DFT results

According to r2SCAN+SOC, HfIrGe (P6₃mc) has a N(E) within ~0.4 eV of EF of 0.527 states/eV per atom.